First-principles data

When the (100) face of B31 NiSi (10.3 Å slab) is calculated with PBEsol, the mean nearest-neighbour (NN) spacing is 2.263 Å, the extent of the slab's atomic coordinates along the surface normal is 9.319 Å and the closest atom–atom distance is 2.223 Å.

We ran PBEsol on a (111) film of NiSi2 (about 12 Å thick, with Ti for the outermost Si) and found that its mean nearest-neighbour (NN) spacing is 2.318 Å, its vertical height h between the lowest and highest atoms is 11.14 Å and its distance from a substituent to the closest unsubstituted atom of the slab is 2.388 Å.

We ran PBE on the (100) surface of ZrGa3 (I4/mmm) (5.9 Å film) and found that its mean nearest-neighbour (NN) spacing is 2.763 Å, its extent of the slab's atomic coordinates along the surface normal is 3.937 Å and its closest atom–atom distance is 2.748 Å.

When the (010) face of FeTeS (Pmn2$_{1}$) (14.6 Å slab) is calculated with PBE (remark: doubtful), the mean nearest-neighbour (NN) spacing is 2.300 Å, the extent of the slab's atomic coordinates along the surface normal is 15.71 Å and the closest atom–atom distance is 2.124 Å.

We ran PBEsol on the (10$\bar{1}$0) face of WP (P6$_{3}$mc) (10.4 Å slab) and found that its mean nearest-neighbour (NN) spacing is 2.375 Å, its extent of the slab's atomic coordinates along the surface normal is 7.919 Å and its closest atom–atom distance is 2.302 Å.

We ran PBE on the (010) face of ordered PtGe$_{0.5}$Si$_{0.5}$ (P2$_{1}$/m) (5.5 Å slab) and found that its mean nearest-neighbour (NN) spacing is 2.423 Å, its extent of the slab's atomic coordinates along the surface normal is 3.869 Å and its closest atom–atom distance is 2.376 Å.

When the (100) surface of Zn5S3Se2 (C2) (4.3 Å film) is calculated with PBEsol, the mean nearest-neighbour (NN) spacing is 2.238 Å, the extent of the slab's atomic coordinates along the surface normal is 3.779 Å and the closest atom–atom distance is 2.165 Å.

We ran PBEsol on the (0001) face of hexagonal close-packed Li (15.0 Å slab) and found that its mean nearest-neighbour (NN) spacing is 2.985 Å, its extent of the slab's atomic coordinates along the surface normal is 12.20 Å and its closest atom–atom distance is 2.960 Å.